[optB86b-vdW] Ta₂ReS₆ [Cm]: volumetric mass density = 7.39 g/cm3, energy above the lowest-energy combination of other phases = -66 meV per atom, DOS at EF = 0.38 per eV per atom
[r2SCAN meta-GGA] Cs₂CdFe(CN)₆ [Fm3̄m]: volumetric mass density = 3.19 g/cm3, energy above the lowest-energy combination of other phases = 12 meV per atom, cohesive energy = 5.29 eV per atom
[r2SCAN meta-GGA] TiRhAs [Pnma]: volumetric mass density = 8.36 g/cm3, energy above the lowest-energy combination of other phases = 53 meV per atom, cohesive energy = 5.28 eV per atom, DOS at EF = 0.14 per eV per atom
[rev-vdW-DF2] YCI [C2/m]: volumetric mass density = 5.17 g/cm3, energy above the lowest-energy combination of other phases = -34 meV per atom, DOS at EF = 0.30 per eV per atom
[r²SCAN+rVV10] diphosphorus triselenide [P2₁/c]: volumetric mass density = 3.93 g/cm3, energy above the lowest-energy combination of other phases = -2 meV per atom, cohesive energy = 3.11 eV per atom
[r2SCAN meta-GGA] TaFeIr₂ [P4/mmm]: volumetric mass density = 17.89 g/cm3, energy above the lowest-energy combination of other phases = 18 meV per atom, cohesive energy = 7.24 eV per atom, DOS at EF = 0.38 per eV per atom
[r2SCAN meta-GGA] Sc₂Rh₃Zn [P3̄m1]: volumetric mass density = 8.40 g/cm3, energy above the lowest-energy combination of other phases = -16 meV per atom, cohesive energy = 5.24 eV per atom, DOS at EF = 0.23 per eV per atom
[r2SCAN meta-GGA] Bi₁₅V₁₆AsO₆₄ [I4̄m2]: volumetric mass density = 6.16 g/cm3, energy above the lowest-energy combination of other phases = 22 meV per atom, cohesive energy = 5.14 eV per atom
[r²SCAN+rVV10] cubic perovskite BaPaO₃: volumetric mass density = 7.71 g/cm3, energy above the lowest-energy combination of other phases = 62 meV per atom, cohesive energy = 7.01 eV per atom
[r²SCAN+rVV10] LiEu₂Zn [P4/mmm]: volumetric mass density = 5.56 g/cm3, energy above the lowest-energy combination of other phases = 22 meV per atom, cohesive energy = 2.15 eV per atom, DOS at EF = 0.90 per eV per atom
[r2SCAN meta-GGA] FeNi₄Pt₄ [I4/mmm]: volumetric mass density = 15.22 g/cm3, energy above the lowest-energy combination of other phases = -1 meV per atom, cohesive energy = 5.31 eV per atom, DOS at EF = 0.56 per eV per atom
[r²SCAN0] Hf₇TiO₁₆ [P1], treated as non-magnetic: volumetric mass density = 9.58 g/cm3
[r²SCAN+rVV10] wurtz-kesterite CZGS: volumetric mass density = 4.46 g/cm3, energy above the lowest-energy combination of other phases = -3 meV per atom, cohesive energy = 3.85 eV per atom; vs experimental value: Cu2ZnGeS4 (orthorhombic wurtz-stannite, Pmn21): density 4.35 g/cm³ (calculated from X-ray cell)
[r²SCAN+rVV10] BWO [Aea2]: volumetric mass density = 9.46 g/cm3, energy above the lowest-energy combination of other phases = -49 meV per atom, cohesive energy = 5.30 eV per atom; vs experimental value: Bi2WO6 (Pca21): density 9.5 g/cm³
[r2SCAN meta-GGA] Sc₄Pd₂In₅ [Pbam]: volumetric mass density = 6.89 g/cm3, energy above the lowest-energy combination of other phases = 54 meV per atom, cohesive energy = 3.94 eV per atom, DOS at EF = 0.56 per eV per atom
[r2SCAN meta-GGA] CsPdAs [Immm]: volumetric mass density = 5.72 g/cm3, energy above the lowest-energy combination of other phases = 185 meV per atom, cohesive energy = 2.93 eV per atom, DOS at EF = 0.38 per eV per atom
[r2SCAN meta-GGA] V₂Rh₅Si [Pbam]: volumetric mass density = 10.03 g/cm3, cohesive energy = 5.73 eV per atom, DOS at EF = 0.75 per eV per atom
[r2SCAN meta-GGA] PrCr₂Al₂₀ [Fd3̄m]: volumetric mass density = 3.48 g/cm3, energy above the lowest-energy combination of other phases = 13 meV per atom, DOS at EF = 0.42 per eV per atom
[r2SCAN meta-GGA] BaAu₂In₂ [Pnma]: volumetric mass density = 9.63 g/cm3, energy above the lowest-energy combination of other phases = -17 meV per atom, cohesive energy = 3.39 eV per atom, DOS at EF = 0.55 per eV per atom
[r²SCAN+D4] β-tellurium dioxide [Pbca]: volumetric mass density = 5.73 g/cm3, energy above the lowest-energy combination of other phases = -59 meV per atom; vs experimental value: density 5.9 g/cm³ (tellurite)
[r²SCAN+U+rVV10] CaMnCl₄ [I4₁/a]: volumetric mass density = 2.74 g/cm3, energy above the lowest-energy combination of other phases = 34 meV per atom
[r²SCAN+rVV10] holmium tritelluride [Cmcm]: volumetric mass density = 7.69 g/cm3, energy above the lowest-energy combination of other phases = -22 meV per atom, DOS at EF = 0.20 per eV per atom
[optB86b-vdW] CaPbTe2 [R-3m]: volumetric mass density = 6.25 g/cm3, energy above the lowest-energy combination of other phases = 25 meV per atom
[r²SCAN+rVV10] SrNi2Sb2 [I4/mmm], no spin: volumetric mass density = 7.11 g/cm3, cohesive energy = 4.04 eV per atom, DOS at EF = 0.457 per eV per atom
[r²SCAN+rVV10] CdWN2 [P63/mmc]: volumetric mass density = 10.76 g/cm3, energy above the lowest-energy combination of other phases = 128 meV per atom, cohesive energy = 5.09 eV per atom, DOS at EF = 0.22 per eV per atom
[r2SCAN meta-GGA] Hf2GaSb3 [P-4m2]: volumetric mass density = 9.91 g/cm3, energy above the lowest-energy combination of other phases = -18 meV per atom, cohesive energy = 4.38 eV per atom, DOS at EF = 0.34 per eV per atom
[r²SCAN+rVV10] AgCuCdSiTe₄ [I4̄]: volumetric mass density = 5.85 g/cm3, energy above the lowest-energy combination of other phases = 12 meV per atom, cohesive energy = 3.13 eV per atom
[r2SCAN meta-GGA] Cu2Al2Te3Se [C2]: volumetric mass density = 5.17 g/cm3, energy above the lowest-energy combination of other phases = 13 meV per atom, cohesive energy = 3.53 eV per atom
[r2SCAN meta-GGA] Rb₂NiAuO₄ [Amm2]: volumetric mass density = 4.93 g/cm3, energy above the lowest-energy combination of other phases = 19 meV per atom, cohesive energy = 3.71 eV per atom
[r²SCAN+rVV10] BiScTe₃ [R3m]: volumetric mass density = 6.55 g/cm3, energy above the lowest-energy combination of other phases = 23 meV per atom, cohesive energy = 3.69 eV per atom
[revTPSS] TiTaSi [Fddd]: volumetric mass density = 9.14 g/cm3, DOS at EF = 0.69 per eV per atom
[r2SCAN meta-GGA] Nb₅Mo₄ [I4/mmm]: volumetric mass density = 9.31 g/cm3, energy above the lowest-energy combination of other phases = 14 meV per atom, cohesive energy = 6.19 eV per atom, DOS at EF = 0.62 per eV per atom